First-principles data

compound & symmetry & functional & result \\
\hline
hexagonal GaMg$_{2}$ & P$\bar{6}$2c & DFT-PBEsol & minimum eigenvalue of the electron-phonon resistivity tensor ρ$_{e}$-ph at 300 K 28.36 μΩ-cm; electrical resistivity anisotropy ratio (max/min) 1.11; phonon contribution to the electrical resistivity at 77 K (Ziman formula) 5.94 μΩ-cm; temperature coefficient of the phonon-limited resistivity at 300 K 0.349 % per K; Drude scattering time τ at 300 K 7.8 fs; plasma frequency (PBEsol) 4.61 eV \\
tetragonal Al$_{2}$CoFe$_{4}$ & I4/mmm & DFT-PBEsol & minimum eigenvalue of the electron-phonon resistivity tensor ρ$_{e}$-ph at 300 K 25.86 μΩ-cm; mean current spin polarization ⟨P⟩ (e-ph scattering only) -21 %; unsigned mean current spin polarisation with phonon scattering alone 21 %; largest phonon-limited transport spin polarisation along any direction 29 % \\